Computed values

[RPBE] Pt2Si (diplatinum silicide) (I4/mmm), vacancy-mediated Pt self-diffusion jump, jump distance 2.98 Å, fractional displacement (0, 0, -0.5) (remark: not checked against measurements; the jump passes through an intermediate minimum): energy barrier = 1.55 eV
[DFT-r2SCAN] W (tungsten) (Im-3m), exchange of a solute Mg atom with a neighboring W vacancy, jump distance 2.74 Å, fractional displacement (0.5, 0.5, 0.5) (remark: not checked against measurements): energy barrier = 0.68 eV
[RPBE] Al3Zr (zirconium trialuminide) (Pm-3m), vacancy-mediated Al self-diffusion jump, jump distance 2.89 Å, fractional displacement (0.5, 0.5, 0) (remark: not checked against measurements): energy barrier = 0.88 eV
[RPBE] HfAl (Cmcm), jump of one host Al atom into a neighboring Al vacancy, 4.27 Å jump with fractional vector 0, 0, 1 (remark: not checked against measurements; another atom leaves its site on the way): energy barrier = 4.81 eV